We ran r2SCAN with semicore states on a Zn atom (bonded to 4 O at 1.91 to 2.18 Å) in a-InGaZnO (In:Ga:Zn = 5:1:6) (quenched structure 1, no defects) (remark: such values missed their lab check; a learned potential made the glass; the sign means little, as η is near 1) and found that its quadrupole coupling C_Q of ⁶⁷Zn is -24.6 MHz.
We ran LAK on r2SCAN geometries on a Zn atom (bonded to 3 O; to 4 O without the defect; 2.65 Å from the defect) at an O vacancy (charge +2; the missing O was bonded to 4 Zn; nearest metals Zn at 2.1 Å, Zn at 2.5 Å, Zn at 2.6 Å, Zn at 2.7 Å and Zn at 3.7 Å) in non-crystalline In-Zn oxide of metal composition In:Zn = 1:5 (remark: such values missed their lab check; a learned potential made the glass; includes a lasting rearrangement of the glass) and found that its quadrupole coupling C_Q of ⁶⁷Zn is 49.8 MHz.